Simulation summary

## Ru₄NiAl₅ (space group C2/m), uniaxial strain ε = +1.5% along [010]
r²SCAN+rVV10 results
atomic volume: 13.0 Å^3/atom